First-principles data

- Cl atom adsorbed on the Al/Rh-terminated (110) surface of RhAl: optB88-vdW//rev-vdW-DF2 (remark: the same calculation in rev-vdW-DF2 missed its lab check on binding energies) harmonic Gibbs free energy of adsorption at 10 Pa and 200 °C -2.51 eV, harmonic Gibbs free energy of adsorption at 10 Pa and 300 °C -2.31 eV, harmonic Gibbs free energy of adsorption at 10 Pa and 400 °C -2.10 eV
- CH3NCH2 adsorbed on the Si-terminated TaSi2(10-12) surface: optB88-vdW//rev-vdW-DF2 (remark: the same calculation in rev-vdW-DF2 missed its lab check on binding energies) harmonic Gibbs free energy of adsorption at 10 Pa and 200 °C -0.52 eV, harmonic Gibbs free energy of adsorption at 10 Pa and 300 °C -0.24 eV, harmonic Gibbs free energy of adsorption at 10 Pa and 400 °C 0.04 eV
- Al(EtCp)(CH3)2 adsorbed on Al/Ni-terminated NiAl(110): rev-vdW-DF2 (remark: this method missed its lab check on binding energies) harmonic Gibbs free energy of adsorption at 10 Pa and 200 °C 0.26 eV, harmonic Gibbs free energy of adsorption at 10 Pa and 300 °C 0.58 eV, harmonic Gibbs free energy of adsorption at 10 Pa and 400 °C 0.89 eV
- cyclo-CH2CH2CH2CH2CH2CH2 adsorption structure on W(110): r2SCAN+rVV10//rev-vdW-DF2 (remark: the same calculation in rev-vdW-DF2 missed its lab check on binding energies) harmonic Gibbs free energy of adsorption at 10 Pa and 200 °C 0.30 eV, harmonic Gibbs free energy of adsorption at 10 Pa and 300 °C 0.52 eV, harmonic Gibbs free energy of adsorption at 10 Pa and 400 °C 0.75 eV
- (110)-oriented γ-TiAl with Al(N(CH3)2)2Br adsorbed on its Al-terminated surface: r2SCAN+rVV10//rev-vdW-DF2 (remark: the same calculation in rev-vdW-DF2 missed its lab check on binding energies; the slab's lower magnetic state isn't used) harmonic Gibbs free energy of adsorption at 10 Pa and 200 °C -1.47 eV, harmonic Gibbs free energy of adsorption at 10 Pa and 300 °C -1.15 eV, harmonic Gibbs free energy of adsorption at 10 Pa and 400 °C -0.83 eV
- CH3CHO adsorbed on the Al-terminated RuAl(100) surface: rev-vdW-DF2 (remark: this method missed its lab check on binding energies) harmonic Gibbs free energy of adsorption at 10 Pa and 200 °C -0.36 eV, harmonic Gibbs free energy of adsorption at 10 Pa and 300 °C -0.09 eV, harmonic Gibbs free energy of adsorption at 10 Pa and 400 °C 0.18 eV
- CH3C(CH2)CH3 on Si-terminated tetragonal WSi2(112): optB88-vdW//rev-vdW-DF2 (remark: the same calculation in rev-vdW-DF2 missed its lab check on binding energies) harmonic Gibbs free energy of adsorption at 10 Pa and 200 °C 0.11 eV, harmonic Gibbs free energy of adsorption at 10 Pa and 300 °C 0.39 eV, harmonic Gibbs free energy of adsorption at 10 Pa and 400 °C 0.67 eV
- CO2* on Al/Sc-terminated Al3Sc(111): optB88-vdW//rev-vdW-DF2 (remark: the same calculation in rev-vdW-DF2 missed its lab check on binding energies) harmonic Gibbs free energy of adsorption at 10 Pa and 200 °C -0.13 eV, harmonic Gibbs free energy of adsorption at 10 Pa and 300 °C 0.12 eV, harmonic Gibbs free energy of adsorption at 10 Pa and 400 °C 0.38 eV